Calculated properties

crystal; symmetry; case; functional; remark; result
Ge7Si; P-4m2, no. 115; +1% [100] uniaxial strain; GFN1-xTB (tight binding); -; volume 24 Å³/atom
Zr3HfSTe7; P3m1, no. 156; (0001) biaxial strain, ε_∥ = +1.6%, ε_⊥ = 0; MVS; -; density of states within about 0.4 eV of the Fermi level 0.146 states/eV per atom
Al4InN2P3; R3m, no. 160; -; optPBE-vdW; -; volume 18 Å³/atom
Nb3Ta8; C2/m, no. 12; external pressure of 3 GPa; GGA-PBEsol; -; density of states within about 0.4 eV of the Fermi level 1.314 states/eV per atom
Hf2ZrTiO8; P-42m; -; r²SCAN; doubtful; mean electron mass 2.03 m_e
Sn4PdPtBa2; Amm2, no. 38; -; MACE-MPA-0 (machine-learned potential); -; "shear modulus (Hill average) 17.01 GPa; Young's modulus (Hill average) 45.03 GPa; Poisson's ratio (Hill average) 0.323; longitudinal speed of sound in a polycrystal 2.896 km/s; transverse speed of sound in a polycrystal 1.480 km/s; elastic Debye temperature 162.4 K"
FeAg2SiS4; Pc, no. 7; up-down-up-down spin configuration; HSE; -; largest spin moment on one atom 3.454 μB
Bi2Ba4S; I4/mmm, no. 139; external pressure of 4.5 GPa; SG4; -; computed band gap 0.2 eV
C8H12P4; P-1; at 3 GPa; LDA; -; computed smallest direct gap 1.872 eV
InCu4Co; F-43m, no. 216; -; r2SCAN+rVV10; doubtful: the average over energy may be far from the value at the Fermi level itself, and can even change the other way; density of states within about 0.2 eV of the Fermi level 0.984 states/eV per atom
Sr2PtAuAl12; I4/mmm; -; GGA-PBEsol; -; bulk modulus 78 GPa
TeO3; R-3c, no. 167; uniaxially strained by -2.4% along [0001], zero transverse strain; SG4; -; computed smallest direct gap 1.610 eV
IrPrSi; P4/nmm, no. 129; -; PBEsol+SOC; -; "density of states within about 0.2 eV of the Fermi level 1.992 states/eV per atom; largest spin moment on one atom 1.920 μB; largest orbital moment on one atom, in size 1.470 μB"
orthorhombic BaSiO3; -; (100) biaxial strain, ε_∥ = -3.6%, ε_⊥ = 0; HSE; -; computed band gap 6.7 eV
CoHoC; P4_2/mmc, no. 131; external pressure of 2.5 GPa; PBEsol+DMFT; -; "largest lasting moment of a d shell in the paramagnet 0.574 μB; largest instantaneous moment of a d shell 1.519 μB; mass enhancement of the quasiparticles 2.072"
Magnéli phase Ti9O17; -; biaxial ε_∥ = -1%, (010) plane; WC; -; density of states within about 0.4 eV of the Fermi level 0.491 states/eV per atom
Cu3N; Pm-3m, no. 221; biaxial ε_∥ = +1.6%, (110) plane; GGA-PBEsol; -; "energy relative to the unstrained cell 3.744 meV/atom; mean in-plane stress, positive in tension 2.772 GPa"
Nb2TiWO8; Cm, no. 8; -; PET-OMat-S (machine-learned potential); without LO-TO splitting; top optical phonon 815 cm-1
Zn4Ag5Ta; P4/mmm, no. 123; -; r²SCAN; -; bulk modulus 116 GPa
NiRuMo2Si2; F-43m, no. 216; -; r²SCAN; -; "density of states within about 0.4 eV of the Fermi level 0.606 states/eV per atom; spin polarisation near the Fermi level 46.18 %; largest spin moment on one atom 1.680 μB"
CaBaSbH; P6_3mc, no. 186; -; r²SCAN; -; "shear modulus (Hill average) 14.47 GPa; Young's modulus (Hill average) 37.01 GPa; elastic constant C11 49.76 GPa; elastic constant C12 21.26 GPa; elastic constant C13 20.80 GPa"
C2H4Sb4; P2_1/c, no. 14; biaxial ε_∥ = +2%, (010) plane; HSE12s; -; computed band gap 0.0 eV
Hf2SnS5Te; P3m1; +4.5% biaxial strain in the (0001) plane, other dimensions held; r2SCAN+D3(BJ); doubtful: the average over energy may be far from the value at the Fermi level itself, and can even change the other way; density of states within about 0.2 eV of the Fermi level 0.057 states/eV per atom
NiTa4; Fmmm, no. 69; -; TM; -; density of states within about 0.2 eV of the Fermi level 1.115 states/eV per atom
In3B2Sb5; I-4m2; -; GGA-PBEsol; -; energy of formation 0.3 eV/atom
LuAgO2; P63/mmc; -; GGA-PBEsol; -; bulk modulus 123 GPa
La2InGaC2O2; P3m1; -; HLE17; -; hole mass (harmonic mean over directions) 1.161 m_e
Mg4HgS2Te3; Cm; -; MACE-MPA-0 (machine-learned potential); -; energy of formation -0.9 eV/atom
Al6TeSe2S3; P3m1, no. 156; -; r2SCAN+D3(BJ); -; volume 24 Å³/atom
PdFeAs; P4/nmm, no. 129; lattice parameters set to FePdP values; revTPSS; -; "density of states within about 0.2 eV of the Fermi level 0.676 states/eV per atom; spin polarisation near the Fermi level -74.24 %; largest spin moment on one atom 1.106 μB"
GaHf4O8; F-43m, no. 216; -; HSE12; -; computed band gap 0.0 eV
TiRu2Al5; Pmmm; -; MACE-MPA-0 (machine-learned potential); without LO-TO splitting; top optical phonon 348 cm-1